Computed values

[DFT-PBEsol] Mg2HgCdSe4 [P3m1] (remark: without LO-TO splitting): maximum zone-center phonon frequency (no LO-TO splitting) = 300 cm^-1
[DFT (r2SCAN)] ScZrP2 [R-3m] (remark: without LO-TO splitting): maximum zone-center phonon frequency (no LO-TO splitting) = 357 cm^-1
[PET-OMat-S (machine-learned potential)] HfSc2Zn3 [P4/mmm] (remark: without LO-TO splitting): maximum zone-center phonon frequency (no LO-TO splitting) = 210 cm^-1
[DFT (r2SCAN)] KNaAl2Ge2 [P4mm], at 8 GPa (remark: without LO-TO splitting): maximum zone-center phonon frequency (no LO-TO splitting) = 376 cm^-1
[DFT (r2SCAN)] BaCuO₂ [Cmmm, no. 65] (remark: without LO-TO splitting): maximum zone-center phonon frequency (no LO-TO splitting) = 528 cm^-1
[DFT (r2SCAN)] CrPt₂Sn [Fm-3m, no. 225] (remark: not the ground state; without LO-TO splitting): maximum zone-center phonon frequency (no LO-TO splitting) = 196 cm^-1
[MACE-MPA-0 (machine-learned potential)] LuTi₃N₄ [P6₃/mmc, no. 194] (remark: without LO-TO splitting): maximum zone-center phonon frequency (no LO-TO splitting) = 607 cm^-1
[DFT-PBEsol] CuCoSnS4 [Imma] (remark: without LO-TO splitting): maximum zone-center phonon frequency (no LO-TO splitting) = 399 cm^-1
[MACE-MPA-0 (machine-learned potential)] WNi₈ [I4/mmm, no. 139] (remark: without LO-TO splitting): maximum zone-center phonon frequency (no LO-TO splitting) = 255 cm^-1
[PET-OMat-S (machine-learned potential)] Cs₂InCl₅ [P4/mmm, no. 123] (remark: without LO-TO splitting): maximum zone-center phonon frequency (no LO-TO splitting) = 257 cm^-1
[rev-vdW-DF2] PbBrCl [Cmmm], on the lattice of CaBrCl (remark: without LO-TO splitting): maximum zone-center phonon frequency (no LO-TO splitting) = 298 cm^-1
[PET-OMat-S (machine-learned potential)] PtCo₃Ag₃Cu [P-4m2, no. 115] (remark: without LO-TO splitting): maximum zone-center phonon frequency (no LO-TO splitting) = 226 cm^-1